First-principles data

When ordered Hf<sub>0.5</sub>Ti<sub>0.5</sub>Se<sub>2</sub> (C2/m) is calculated with PET-OMAD-S (machine-learned potential) (remark: doubtful: it includes the strain energy of another functional's geometry), the formation energy is -1.21 eV per atom. We ran MS-B86bl on TiAgAl<sub>2</sub> (P4mm) and found that its density of states within about 0.2 eV of the Fermi level is 0.519 states/eV per atom and its mean Fermi velocity is 4.091 10⁵ m/s. We ran WC on a neutral Ag vacancy (VAg) in L21 ScAg<sub>2</sub>In (64-atom cell, from the pure elements) (remark: doubtful: it includes the strain energy of another functional's geometry) and found that its formation energy is 0.90 eV. We ran hybrid DFT (HSE06) on a neutral Sc vacancy (VSc) (site 2 of 2) in YSc<sub>3</sub>Al<sub>2</sub>N<sub>6</sub> (P2/m) (24-atom cell, from the pure elements) (remark: doubtful: it includes the strain energy of another functional's geometry) and found that its formation energy is 9.74 eV. We ran DFT (r2SCAN) on the Zn<sub>5</sub>S<sub>2</sub>SeTe<sub>2</sub> (11-20) surface (R3m) (8.1 Å film) and found that its electron affinity is 3.31 eV. We ran DFT (r2SCAN) on the Ca<sub>3</sub>Ag<sub>2</sub>Zn (1 0 0) surface (Cmmm) (5.1 Å film) and found that its density of states within about 0.2 eV of the Fermi level is 0.843 states/eV per atom. When Zn substituting for Al (6-fold site) in MgGaAlO4 (Cm) (1 in 8) is calculated with TASK, the net spin moment of the cell is 0.999 μB and the largest spin moment on one atom is 0.250 μB. When the RbNaMgO<sub>2</sub> (0 0 1) surface (C2/c) (4.6 Å film) is calculated with r2SCAN+D3(BJ), the electron affinity is 1.52 eV.